Simulation summary

Compound, Space group, Case, Method, Remark, Result
In7P5As2, I-4m2, +1.5% biaxial strain in the (100) plane, PBEsol, -, E(ε) − E(0) 4.412 meV atom⁻¹; average in-plane stress (tensile positive) 1.789 GPa
cubic spinel Ga2ZnO4, -, +0.8% uniaxial strain along [001], GFN1-xTB (tight binding), -, E(ε) − E(0) 0.143 meV atom⁻¹; tension-positive uniaxial stress 0.490 GPa
InScYN3, Imm2, +1.5% uniaxial strain along [001], MS2, -, E(ε) − E(0) 2.421 meV atom⁻¹; tension-positive uniaxial stress 4.340 GPa
Al12Pt3Co, P4/mmm, "-2.25% biaxial strain in the (001) plane, other dimensions held", MS1, doubtful, E(ε) − E(0) 16.40 meV atom⁻¹
hexagonal WSi2, P6222, "+1.6% uniaxial strain along [1-100], other dimensions held", r²SCAN, -, E(ε) − E(0) 4.616 meV atom⁻¹; tension-positive uniaxial stress 6.813 GPa
Ga2Mn5Ge, I-4m2, -1% biaxial strain in the (001) plane, MACE-MPA-0 (machine-learned potential), not the ground state, E(ε) − E(0) 0.891 meV atom⁻¹; average in-plane stress (tensile positive) -1.090 GPa
4H-Ag, P63/mmc, -2% uniaxial strain along [0001], EAM (force field), -, E(ε) − E(0) 3.175 meV atom⁻¹; tension-positive uniaxial stress -2.984 GPa
SnO2, Fd-3m, +1.5% shear strain between [110] and [001], PBEsol, -, E(ε) − E(0) 0.737 meV atom⁻¹; shearing stress (τ) 1.065 GPa